optB86b-vdW gives MoN2 [P63/mmc] a volume per atom of 9.4 Å3/atom.
HSE06 predicts that Eu3 Se2 Sn2 Te3 [R3m] has a calculated energy gap of 0.66 eV.
HSE06 predicts that O8 Si1 Sn6 [F4̄3m] (under 2.5 GPa pressure) (remark: without LO-TO splitting) has an ω_max(Γ) of 868 cm⁻¹.
PBEsol predicts that H6 Ir1 Na1 Pb1 [P3m1] has a stiffness matrix element C44 of 0.48 GPa.